Computed values

Q: What does r2SCAN+D3(BJ) give for a neutral Se vacancy (site 4 of 5) in trigonal SnPt4Se10 [P-3m1] (45-atom supercell, elemental reference states)?
A: The E_f is 2.18 eV.

Task: estimate the AM05 result for monoclinic ordered W0.75Mo0.25Ge0.5Si1.5 [C2/m].
Answer: DOS within ~0.4 eV of EF 0.150 states/eV per atom

Q: What does HSE06 give for a monoclinic InGa3Al2P6(1 0 0) slab [C2] (17.6 Å thick layer)?
A: The E_surf is 0.91 J/m^2.

Task: estimate the r2SCAN+D3(BJ) result for a tetragonal CsO4Br(0 0 1) slab [I41/amd] (11.1 Å thick layer).
Answer: electron affinity (EA) 3.28 eV

Q: What does LDA give for a neutral Al-on-Ge antisite in orthorhombic Al5Ge [Cmmm] (36-atom cell, Ge-rich growth conditions) (remark: doubtful: it includes the strain energy of another functional's geometry)?
A: The E_f is -0.47 eV.

Q: What does BEEF-vdW give for a tetragonal ErAu4(1 1 0) slab [I4/m] (4.7 Å thick layer)?
A: The magnetic moment is 0.51 μB/atom.

Task: estimate the SevenNet-l3i5 (machine-learned potential) result for an Au substitutional on Cu in elpasolite Rb2NaCuF6 (1 in every 4 substituted).
Answer: energy of substitution 1.79 eV

Task: estimate the r2SCAN result for a neutral Hf-on-Zr antisite (next to 4 C and 2 N) in HfZrCN [I-4m2] (32-atom cell).
Answer: DOS within ~0.4 eV of EF 0.228 states/eV per atom

Task: estimate the PBEsol result for Si substituting for In (4-fold site) in tetragonal InTe [I4/mcm] (6.25% Si).
Answer: calculated gap between the highest occupied and lowest unoccupied levels 0.000 eV

Task: estimate the PBEsol result for La4PdZn [P4/mcc].
Answer: a-axis length 7.393 angstrom, unit cell dimension c 6.047 angstrom, volumetric mass density 7.309 g cm⁻³, mean nearest-neighbour distance 3.076 angstrom and closest atom–atom distance 3.024 angstrom

Task: estimate the PBEsol result for a slab cut parallel to the (010) plane of La5FeAg2 (around 12 Å in thickness, indices relative to the ordered structure's axes, outermost La exchanged for Ce).
Answer: E_vac − EF 3.13 eV

Q: What does MS-B86bl give for Re substituting for Nb in WC-type NbN [P-6m2] (1 in 18)?
A: The DOS within ~0.4 eV of EF is 0.133 states/eV per atom.